Simulation summary

Crystal	System	Functional	Remark	²⁹Si isotropic hf coupling (Axx + Ayy + Azz)/3 [MHz]	²⁹Si anisotropic hyperfine parameter b (with A∥ = a + 2b) [MHz]
silicon	Pt(Si)-Sn(Si) pair, charge -1, spin 1/2, about C1 symmetry, nucleus: Si with 4 Si at 2.35 to 2.37 Å, 3.86 Å from the atom with the most spin	r2SCAN on HSE06 geometries	sensitive to the k-mesh; rough, as it's sensitive to the k-mesh; the isotropic part lacks core polarization	-27.3	-2.89
4H-silicon carbide	Be(C) center, 4H polytype, charge +1, spin 3/2, on the quasi-cubic site of C, about C3v symmetry, nucleus: Si with 4 C at 1.87 to 1.89 Å, 4.79 Å from the atom with the most spin, mean of 6 alike	PBEsol on HSE06 geometries	this charge is never the stable one; the isotropic part lacks core polarization	-3.43	-0.94